Calculated properties

Formula, System, Method, Remark, Initial-state O 1s binding-energy shift from the perfect crystal (one atom 3.0 Å from the defect's centre) [eV], Initial-state O 1s binding-energy shift from the perfect crystal (one atom 3.1 Å from the defect's centre) [eV], Initial-state O 1s binding-energy shift from the perfect crystal (one atom 3.7 Å from the defect's centre) [eV], Initial-state O 1s binding-energy shift from the perfect crystal (one atom 5.4 Å from the defect's centre) [eV], Initial-state O 1s binding-energy shift from the perfect crystal (one atom 5.7 Å from the defect's centre) [eV]
monoclinic hafnium dioxide, "magnesium–copper complex (Mg_Hf–Cu_i), charge +1", DFT-r2SCAN, such values missed their lab check, -0.16, -0.34, 0.33, 0.43, 0.40